| Formula | Symmetry | Case | experimental value | Functional | Remark | Theoretical energy gap [eV] |
|---|---|---|---|---|---|---|
| ScHfAg | - | slab cut parallel to the (001) plane, t_film ≈ 12 Å, surface ∥ parent {001}_tet, Y replacing the outermost Sc | - | HSE06 | - | 0.00 |
| CaLaRh4In2 | P-6m2 | - | - | BEEF-vdW | - | 0.00 |
| β-TaNO | - | - | band gap 2.5 eV (approximate value) | WC | - | 1.86 |
| VRu3 | Pm-3m | - | - | HSE06 | - | 0.00 |
| Cu2Sn3 | - | slab cut parallel to the (0001) plane, ≈8 Å thick, Cu → Ni substitution at the outermost Cu sites | - | HSE06 | - | 0.00 |
| Ti2NbMoC4 | R-3m | (11-20) surface plane, film thickness 7.7 Å | - | HISS | - | 0.00 |
| Pd2Ge3 | Pnma | - | - | r2SCAN+SOC | - | 0.00 |
| Cu3AgSn2S4Se2 | P1 | - | - | PBEsol | doubtful: the gap is so narrow that the bands may be crossed or inverted | 0.02 |
| FeNiTe | P-3m1 | - | - | HSE06+D3(BJ) | - | 0.00 |
| CuCdAlS3 | Cm | (010) surface plane, film thickness 5.7 Å | - | HSE06 | - | 2.28 |
| Ba2AgO4 | I4/mmm | (001) surface, 19.3 Å film | - | r2SCAN+rVV10 | - | 0.00 |
| La3Ru2Cu4 | C2/m | (010) surface plane, film thickness 6.3 Å | - | HSE06 | - | 0.00 |
| Ti6C5 | C2/m | (110) surface, 8.7 Å film | - | r²SCAN | - | 0.00 |
| V3Cr | P4/mmm | (110) surface plane, film thickness 6.2 Å | - | PBEsol | - | 0.00 |
| MgSO4 | I41/amd | (110) surface, 11.6 Å film | - | LDA | - | 5.24 |
| ZrAg2 | I4/mmm | - | - | r2SCAN+SOC | - | 0.00 |